Calculated properties

1. NaLaSiO₄ [#62]: r2SCAN mean Bader charge (Na) 0.90 e, mean Bader charge (La) 2.23 e, mean Bader charge (Si) 3.30 e, mean Bader charge (O) -1.61 e